Formula, Space group, Case, Theory, Remark, Result
"β-Si3N4(0001) (NH2: 6.0 nm⁻², NH: 6.0 nm⁻²)", -, "band of the C-H stretch of CH3 bonded to O (mixed with the antisymmetric C-H stretch of CH3 bonded to O; one mode per cell) at the reacting site after the step N-H* + Hf(OMe)4 → N-Hf(OMe)3* + MeOH, 1.5 nm² per periodic cell", DFT (PBEsol), such values missed their lab check in r2SCAN+rVV10; the product may have lower forms, band position (harmonic approximation) 2905 cm-1
α-gallium nitride, -, "Fe–S defect pair (Fe_Ga–S_N), charge +1, C3v symmetry, local vibrational mode: the highest of 2, mainly a stretch of Fe-S, in a phonon gap", PBEsol at r2SCAN's lattice, "its lab check passed, but had no case like this", harmonic wavenumber ν̃ 383 cm-1
alpha-alumina, R-3c, "C–Si defect pair (C_O–Si_Al), charge -1, C1 symmetry, local vibrational mode: the highest of 2, mainly a stretch of Si-C", DFT (r2SCAN), "its lab check passed, but had no case like this", harmonic wavenumber ν̃ 1132 cm-1; wavenumber ν̃ in the harmonic approximation (Si-30 replacing Si-28 on the defect's Si site) 1128 cm-1; harmonic frequency with ¹³C substituted for ¹²C at the defect C atom 1096 cm-1
alpha-quartz silica, -, "C replacing Si (C_Si), charge 0, C2 symmetry, local vibrational mode: the 6th highest of 6, in a phonon gap", DFT (r2SCAN), "its lab check passed, but had no case like this; may lie within the host's longitudinal optical band", harmonic wavenumber ν̃ 905 cm-1; harmonic frequency with ¹³C substituted for ¹²C at the defect C atom 899 cm-1
4H-SiC(0001) with one Si–OH bond at every outermost Si atom, -, "band of the Si-C stretch of CH3 bonded to Si (mixed with the rock of CH3 bonded to Si; 2 modes per cell) at the reacting site after the step O-H* + SiMe3(NMe2) → O-SiMe3* + HNMe2, 1.0 nm² per periodic cell", rev-vdW-DF2, an idealized termination; the product may have lower forms, harmonic band position averaged over modes with intensities as weights 658 cm-1
InGaZnO4, P2/m, "Si on Ga's site, Ga and Zn ordered in rows, charge +1, Cs symmetry, local vibrational mode: the highest of 4, mainly a stretch of O-Si", PBEsol at r2SCAN's lattice, "its lab check passed, but had no case like this", harmonic wavenumber ν̃ 860 cm-1
"(001)-oriented silicon (2×1 surface, bare apart from the active site)", -, "band of the Si-Cl stretch of Cl bonded to Si (mixed with the motion of the slab's own bonds; one mode per cell) at the reacting site before the step Cl* + H* → HCl(g) (at the two atoms of one dimer (Si-Cl and Si-H)), 2.4 nm² per periodic cell", r2SCAN+rVV10, -, band position (harmonic approximation) 522 cm-1; harmonic frequency ω of the deuterated analog (D for H) 534 cm-1
gaseous AuI2⁻, -, "singlet, anion of: gold diiodide", ωB97X-D3(BJ), -, "ω_harm (mode 1 of 4, numbered by increasing wavenumber) 54 cm-1; ω_harm (mode 2 of 4, numbered by increasing wavenumber) 54 cm-1; ω_harm (mode 3 of 4, numbered by increasing wavenumber) 158 cm-1; ω_harm (mode 4 of 4, numbered by increasing wavenumber) 217 cm-1"